## WMoN2 (space group Pmm2), -0.75% strain applied along the [010] axis
LDA results
density of states within about 0.2 eV of the Fermi level: 0.523 states/eV per atom
mean Fermi velocity: 5.238 10⁵ m/s